DFT results

DFT-r2SCAN predicts that the neutral Ag(Ni) defect in AgNi4Zr (F-43m) (24-atom cell) has a mean radial displacement of the defect's first coordination shell (positive outward) of 0.073 angstrom and a maximum host-atom displacement Δr_max of 0.086 angstrom.

DFT-PBEsol gives the Sc(Ti) defect in TiS (P63/mmc) (1 in 18) an electronic DOS in a window of about ±0.4 eV centered on the Fermi energy of 0.572 states/eV per atom.

PBEsol+D3(BJ) gives a (11-20)-oriented GaIn3As4 surface (P3m1) (10.5 Å film) an electron affinity (EA) of 4.2 eV.

DFT-HSE06 gives the neutral V(Al) defect (6-fold site) in Al5Cu2AgCo2 (Cm) (30-atom cell, from the pure elements) (remark: doubtful: it includes the strain energy of another functional's geometry) a defect formation enthalpy ΔHf of 2.8 eV.

vdW-DF-C09 predicts that Mn2GeBr6 (C2/m) has a magnetization M of 1.1 μB/atom.

r2SCAN+rVV10 predicts that a (110)-oriented In2S3 surface (Imm2) (11.2 Å film) (remark: doubtful: it includes the strain energy of another functional's geometry) has a surface energy σ of 0.5 J/m2.

DFT-HSE06 predicts that the Fe(Sn) defect in SnNbS2Se2 (P-3m1) (1 in 4) (remark: doubtful) has a spin polarisation near the Fermi level of 24.84 % and a total spin magnetic moment of the cell of 1.256 μ_B.

vdW-DF2 predicts that the (010) surface of BaAuSbTe3 (P21/m) (11.1 Å film) has an electron affinity (EA) of 3.9 eV.